First-principles data

| Compound | Space group | System | Method | Remark | Surface formation energy [J m-2] |
|---|---|---|---|---|---|
| La3YO6 | P3m1, #156 | (11-20) slab, thickness t = 3.8 Å | r2SCAN+rVV10 | doubtful: it includes the strain energy of another functional's geometry | 1.2 |
| SrCaTi2O6 | I-42m, #121 | (100) slab, thickness t = 5.5 Å | rigid-ion Morse (force field) | - | 1.3 |
| WMoGe2Si2 | P4mm, #99 | (110) slab, thickness t = 9.3 Å | PET-OMat-S (machine-learned potential) | - | 1.7 |
| MnAu4 | I4/m | (110) surface, 9.1 Å film | PBEsol | - | 1.4 |
| Zr2SiGe | P21/m, #11 | (010) slab, thickness t = 3.9 Å | SevenNet-l3i5 (machine-learned potential) | - | 1.7 |
| Ta2GaAl | Pmmm, #47 | (110) slab, thickness t = 9.3 Å | SevenNet-0 (machine-learned potential) | - | 1.6 |
| PbSnSSe | R3m | (11-20) surface, 4.2 Å film | PBEsol | - | 0.2 |
| In2Te2S | Cm, #8 | (010) slab, thickness t = 8.5 Å | PBEsol | doubtful: it includes the strain energy of another functional's geometry | 0.2 |